Calculated properties

With DFT-r2SCAN, we obtain for RhAu2Zn [P4/mmm] an elastic stiffness C11 of 216 GPa, an elastic stiffness C12 of 159 GPa, an elastic stiffness C13 of 149 GPa, an elastic stiffness C33 of 212 GPa, an elastic stiffness C44 of 75.3 GPa and an elastic stiffness C66 of 70.4 GPa.